DFT results

Task: estimate the r²SCAN+U result for orthorhombic KCuPO<sub>4</sub> (potassium copper phosphate) (Cmce, no. 64).
Answer: nearest-neighbour bond length d(P–O) 1.50 angstrom, nearest-neighbour bond length d(Cu–O) 1.91 angstrom and nearest-neighbour bond length d(K–O) 2.63 angstrom

Q: What does r²SCAN give for VCrB4 (I-4m2)?
A: The nearest-neighbour B–B distance is 1.71 angstrom, the nearest-neighbour bond length d(Cr–B) is 2.28 angstrom and the nearest-neighbour bond length d(V–B) is 2.29 angstrom.

Task: estimate the r²SCAN result for orthorhombic TaNbW<sub>6</sub> (Cmmm, no. 65).
Answer: nearest-neighbour W–W distance 2.76 angstrom, nearest-neighbour bond length d(Nb–W) 2.77 angstrom and nearest-neighbour bond length d(Ta–W) 2.77 angstrom

Task: estimate the r²SCAN+U result for CeBa₂KF₈ (I4̄m2).
Answer: nearest-neighbour bond length d(Ce–F) 2.43 angstrom, nearest-neighbour bond length d(Ba–F) 2.66 angstrom and nearest-neighbour bond length d(K–F) 2.71 angstrom